Task: estimate the PBEsol result for the neutral point defect N_i in Cr3NbTi2N6 in P3m1, #156 (48-atom cell).
Answer: density of states within about 0.4 eV of the Fermi energy 0.490 states/eV per atom, near-EF spin polarization 22.33 %, total spin moment per cell 26.12 μB and maximum spin magnetic moment on a single atom 2.045 μB

Q: What does MS2 give for MgGa5O8 in F-43m (remark: doubtful: it includes the strain energy of another functional's geometry)?
A: The E_form is -1.93 eV atom⁻¹.

Q: What does SevenNet-l3i5 (machine-learned potential) give for Pt8Ag in P-31m, #162?
A: The VRH shear modulus G is 55.42 GPa, the isotropic Young's modulus in the Voigt–Reuss–Hill (VRH) scheme is 152.9 GPa, the single-crystal elastic constant C11 is 297.8 GPa, the single-crystal elastic constant C12 is 169.6 GPa, the single-crystal elastic constant C13 is 163.6 GPa and the single-crystal elastic constant C33 is 319.1 GPa.

Q: What does HSE06 give for the neutral point defect V_Sr (next to 12 Rh and 4 Sr) in Sr3CaRh8 in Cm, #8 (36-atom cell, from the pure elements) (remark: doubtful: it includes the strain energy of another functional's geometry)?
A: The formation energy is 2.70 eV.

Task: estimate the LDA result for a (1 0 0) slab of Ag4Al5 in I4/mmm, #139 (8.6 Å film).
Answer: computed energy gap 0.00 eV

Q: What does r2SCAN give for the neutral point defect V_Ta in Sr3Ta2O7 in I4/mmm, #139 (24-atom cell, from the pure elements)?
A: The formation energy is 4.23 eV.

Task: estimate the r2SCAN result for a (0 1 0) slab of Ge3Si in Pmc21, #26 (20.6 Å film, hydrogen-capped).
Answer: computed energy gap 0.65 eV

Q: What does HSEsol give for a (1 1 0) slab of GaAlNAs in P2221, #17 (10.7 Å film)?
A: The computed energy gap is 0.69 eV.

Task: estimate the rev-vdW-DF2 result for the neutral point defect V_Al (5-fold site) in SrMgAgAl2 in Imm2, #44 (25-atom cell, from the pure elements) (remark: doubtful: it includes the strain energy of another functional's geometry).
Answer: formation energy 1.06 eV

Task: estimate the r2SCAN result for ZrTiN2 in P-3m1, #164.
Answer: E_form -1.89 eV atom⁻¹

Task: estimate the LDA result for YCoSi in P4/nmm, #129.
Answer: density of states within about 0.4 eV of the Fermi energy 0.822 states/eV per atom

Q: What does PBEsol+D3(BJ) give for Cs2NaLaBr4Cl2 in I4/mmm, #139?
A: The highest Γ-point phonon frequency of the simulation cell is 287.9 cm⁻¹.